The (310) surface of Mg3NiO4 in Pm-3m, #221 (terminated by NiO (out of MgNiO2) over a half layer of Mg2O2 and MgNiO2, from the bulk band edges) was studied in DFT-HSE06, where its ionization potential equals 6.19 eV.
Within r2SCAN+rVV10, the (101) surface of Ba3In2P4 in C2/c, #15 (terminated by In over P, from the bulk band edges) is found to have an ionization potential of 3.64 eV.
The (110) surface of ZnAl2S4 in I-4, #82 (terminated by a half layer of AlS2 over ZnAlS2, from the bulk band edges) was studied in DFT-r2SCAN, where its ionization potential equals 7.51 eV.
The (001) surface of Ca2ScWO6 in P2_1/c, #14 (terminated by 2 O over ScW, from the bulk band edges) was studied in DFT-HSE06, where its ionization potential equals 3.59 eV.
Within r2SCAN+rVV10, the (20-1) surface of Sn2TeSe3 in Pm, #6 (terminated by Sn over Se, Se, Sn and Te, from the bulk band edges) is found to have an ionization potential of 5.26 eV.
Within DFT-r2SCAN, the (11-20) surface of Sr4SnO6 in R-3c, #167 (terminated by 2 Sr over 2 O, from the bulk band edges) is found to have an ionization potential of 4.31 eV.
Within DFT-r2SCAN, the (100) surface of GaRuSbO6 in P4_2nm, #102 (terminated by O (out of 3 O) over 2 O (out of 3 O) and GaRuSb, from the bulk band edges) is found to have an ionization potential of 6.06 eV.
The (2-10) surface of ZnIn3AsTe4 in P1, #1 (terminated by Te over ZnIn3AsTe3, from the bulk band edges) was studied in DFT-HSE06, where its ionization potential equals 5.68 eV.